First-principles data

compound; symmetry; theory; result
trigonal Sb2 Se5 Sn2; No. 164; r2SCAN shifted to the HSE06 gap + spin-orbit coupling; "theoretical onset above band gap 0.18 eV; onset of direct absorption at 10 per μm 0.94 eV; direct absorption at 589 nm 72 per μm; efficiency of an ideal solar cell 0.5 μm thick by direct absorption 4.1 %"
monoclinic Ca2 Mn1 O6 Ta1; No. 14; r2SCAN+U; "electron mass (normal to the ab plane) 0.43 m_e; electron mass (along b) 0.97 m_e; electron mass (along a) 1.0 m_e"